According to r2SCAN+rVV10, a single Mn adatom on Mo(211) (remark: the slab's magnetism may be an artefact) has a distance to the nearest Mo atom (at its lowest site) of 2.62 Å, a height above the clean surface's outermost atom (at its lowest site) of 1.31 Å, a Bader charge (at its lowest site) of 0.22 e and a magnitude of its Hirshfeld spin moment (at its lowest site) of 4.33 μB. At the transition-state theory on r2SCAN+rVV10 level, the reaction CH3* + H* → CH4(g) (recombinative desorption) at the two atoms of one dimer (Ge-CH3 and Sn-H) on otherwise H-terminated Ge(001)-(2×1) (periodic surface cell, 2.56 nm²) (remark: this method missed its lab check on barriers; the surface rearranged as it relaxed) shows a log10 of the rate constant of crossing the barrier in s⁻¹ (300 °C) of -4.2, a log10 of the rate constant of crossing the barrier in s⁻¹ (400 °C) of -1.6 and a log10 of the rate constant of crossing the barrier in s⁻¹ (500 °C) of 0.4. According to HISS, a regular Si-Si bond with added H and NH2 near the interface of nitrided SiO2 on Si(001) (z = 1.2 Å into Si, with z = 0 at interface 1) (remark: one site in one model; shallow levels aren't counted; a lower structure may be missing) has a stable charge across the gap of Si of 0.00 e. At the r2SCAN+rVV10 level, a 3-layer stack of α-In2Se3-type In2S3 (fourfold side up) in AcBbA BaCcB CbAaC stacking (stacking listed bottom to top, anions in uppercase) (remark: not checked against measurements) shows a magnitude of the electrostatic potential step across a lone α-In2Se3-type In2S3 layer on this lattice of 1.64 V. At the harmonic transition-state theory on r2SCAN+rVV10//rev-vdW-DF2 level, the reaction Mo(NH3)I2* → Mo(NH2)I2* + H* on Mo/N-terminated β-Mo2N(001) (remark: the same calculation in rev-vdW-DF2 missed its lab check on barriers; the barrier may be too low, as DFT didn't follow the whole path) shows a log10 of the forward rate constant in s⁻¹ (200 °C) of 2.8, a log10 of the forward rate constant in s⁻¹ (300 °C) of 4.5 and a log10 of the forward rate constant in s⁻¹ (400 °C) of 5.8. At the r2SCAN-D4/SMD//B3LYP-D4 level, aqueous Si-O scission with OH⁻ as the etching species (SiF₃-OSi(OH)₃ cluster for SiO₂) (microsolvated by 4 extra waters, 1 mol/L etchant, associative route, not the most favorable path found) (remark: this method missed its lab check; the vibrations don't confirm a saddle) shows a Gibbs energy barrier at 25 °C (largest rise from the reactants or any minimum reached first) of 58.1 kJ/mol. According to r2SCAN, the polar orthorhombic Pca21 phase of HfO₂ with selenium on 3.12% of the anion sites (polarization flipped uniformly in a stress-free Hf₃₂O₆₂Se₂ cell, Pbcm route with oxygen moving to the other side of the cation planes) (remark: the same calculation in r2SCAN+rVV10 missed its lab check; real films switch at far lower fields) has an intrinsic coercive field from the path's steepest slope (forward) of 13.5 MV/cm and an intrinsic coercive field from the path's steepest slope (backward) of 13.5 MV/cm. According to RPBE, Pd 2-atom cluster supported on TiN(111) with a complete F layer occupying the next layer of N sites (lowest-lying isomer found, unreacted with the support) (remark: the same calculation in r2SCAN+rVV10 missed its lab check; rests on an intact structure that is metastable against reacting with the surface; this method wrongly makes the bulk metal magnetic; an idealized termination) has an energy per atom relative to the bulk metal of 2.55 eV.